Simulation summary

r²SCAN gives Fe on Ru's site at the antiphase boundary on (110) in RuAl (space group Pm-3m) (with a shift of 1/2[1-11], after sliding sideways from the ideal structure) (remark: not checked against measurements) a segregation energy at the site closest to the fault plane (negative = bound) of 0.291 eV and a segregation energy at the lowest-energy site near the fault (negative = bound) of -0.041 eV. PBEsol on r2SCAN geometries predicts that yttrium on a boron site at a coherent twin boundary (CTB) on (111) in cubic boron nitride (space group F-43m) (rotation twin, q = 0) (remark: not checked against measurements) has a segregation energy at the site closest to the fault plane (negative = bound) of -0.136 eV and a segregation energy at the lowest-energy site near the fault (negative = bound) of -0.740 eV. r²SCAN gives Sn_N at the PSF on the (11-20) plane in hexagonal aluminum nitride (space group P6₃mc) (displacement vector 1/2[1-101], charge state -1) (remark: not checked against measurements) a segregation energy at the site closest to the fault plane (negative = bound) of -1.973 eV. r²SCAN gives chromium on a ruthenium site at a coherent twin boundary (CTB) on (111) in cubic ruthenium (space group Fm-3m) (remark: not checked against measurements; the reference site may not be converged) a segregation energy at the site closest to the fault plane (negative = bound) of -0.038 eV and a segregation energy at the lowest-energy site near the fault (negative = bound) of -0.044 eV.